Q: What does HSE06 on r2SCAN geometries give for an O atom (bonded to 2 Ga and 1 Zn; 3.91 Å from the defect) at an O vacancy (charge +2; the missing O was bonded to 2 Ga and 1 Zn; nearest metals Zn at 1.9 Å, Ga at 2.1 Å, Ga at 2.7 Å, In at 3.6 Å and Ga at 3.8 Å) in amorphous form of InGaZnO4 (remark: such values missed their lab check; a learned potential made the glass; includes a lasting rearrangement of the glass)?
A: The nuclear quadrupole coupling constant C_Q of ¹⁷O is 4.80 MHz.